Si(110) surface with all other sites capped by H, band of the antisymmetric Si-H stretch of SiH3 bonded to Si (one mode per cell) at the reacting site after the step SiH3Cl(g) → SiH3* + Cl* (at two bonded surface atoms (bare Si and bare Si)), simulation cell of 1.3 nm² | DFT (PBEsol) (remark: the product may have lower forms) | harmonic frequency 2146 cm-1